{"compound": "rhombohedral BaScB2O6", "space_group": "R-3", "system": "C_B defect, 1 out of 8", "method": "r2SCAN+D3(BJ)-ATM", "substitution energy E_sub [eV]": 0.51}
{"compound": "(010) orthorhombic Cs2CaClI3 surface", "space_group": "Immm", "system": "film thickness 6.0 Å", "method": "SG4", "remark": "doubtful: it includes the strain energy of another functional's geometry", "surface energy γ [J/m2]": 0.09}
{"compound": "Hf3Zr3RuS", "space_group": "P1", "method": "DFT (PBEsol)", "formation energy [eV per atom]": -0.46}
{"compound": "MoOBr4", "space_group": "I4", "system": "neutral Br interstitial, 30-atom cell, from the pure elements", "method": "DFT-LDA", "remark": "doubtful: it includes the strain energy of another functional's geometry", "E_f [eV]": -0.05}
{"compound": "(100) orthorhombic Ba2IrO3 surface", "space_group": "Immm", "system": "film thickness 7.7 Å", "method": "DFT (PBEsol)", "surface energy γ [J/m2]": 1.20}
{"compound": "tetragonal La6Sn3O2", "space_group": "I4/mmm", "method": "r2SCAN meta-GGA", "mean atomic volume [A^3/atom]": 29.3}
{"compound": "(001) triclinic LaNiCu2 surface", "space_group": "P-1", "system": "film thickness 12.0 Å", "method": "HSEsol", "remark": "doubtful: it includes the strain energy of another functional's geometry", "surface energy γ [J/m2]": 1.29}
{"compound": "Mg7Sb", "space_group": "Fm-3m", "system": "Li substituting for Mg (next to 12 Mg), 1 in 28", "method": "r2SCAN meta-GGA", "substitution energy E_sub [eV]": 0.08}